Simulation summary

Y-doped ferroelectric orthorhombic HfO2 (Pca2_1) with 12.5% of the cations substituted, the dopants clustered on neighboring sites and charge-compensating vacancies on 3.12% of the O sites, σ = 0, Hf28Y4O62 simulation cell, monodomain, direction 1 = longest axis, direction 3 = +P defined from the fluorite structure
functional: DFT-r2SCAN
remark: not checked against measurements
piezoelectric tensor element e31: 0.41 C/m²
piezoelectric tensor element e32: -1.19 C/m²
piezoelectric tensor element e15: 0.20 C/m²
piezoelectric tensor element e24: 0.79 C/m²

CH2C(C)O* + O* -> CHC(C)O* + OH* on Mo (110)
functional: RPBE//rev-vdW-DF2
remark: not checked against measurements
reaction energy with each species adsorbed separately: 1.32 eV